DFT results

[SevenNet-0 (machine-learned potential)] SiC (I-4m2, no. 119), phosphorus replacing carbon (PC), (001)-oriented, in-plane biaxial strain of +1%, 1 of 16 sites doped: substitution energy E_sub = 1.43 eV
[LDA] SiC7 (P-42m), B substituting for C (site 1 of 3), under +0.8% of biaxial strain in the (001) plane, 1 in 28 (remark: doubtful: it includes the strain energy of another functional's geometry): substitution energy E_sub = 0.34 eV
[r2SCAN] LiMg6MnO8 (P4/mmm), H substituting for O (next to 6 Mg), 1 in 16 (remark: doubtful: it includes the strain energy of another functional's geometry): substitution energy E_sub = 5.26 eV
[PET-MAD-S 1.6 (machine-learned potential)] LaB6 (Pm-3m, no. 221), zirconium replacing lanthanum (ZrLa), 1/4 substitution: substitution energy E_sub = 3.02 eV
[r2SCAN] ThAu (Cmcm), Hf substituting for Th, 1 in 12: substitution energy E_sub = 0.68 eV
[r2SCAN] AgAlSe2 (I212121), Pb substituting for Ag, under -1.5% of biaxial strain in the (100) plane, 1 in 8: substitution energy E_sub = 1.75 eV
[PET-MAD-S 1.6+D3(BJ) (machine-learned potential)] KBiF6 (Ia-3, no. 206), cesium replacing potassium (CsK), 1/4 substitution: substitution energy E_sub = 0.07 eV
[PET-OMat-S (machine-learned potential)] MgCdSn2P4 (I-4, no. 82), silver replacing cadmium (AgCd), 1/4 substitution: substitution energy E_sub = 0.95 eV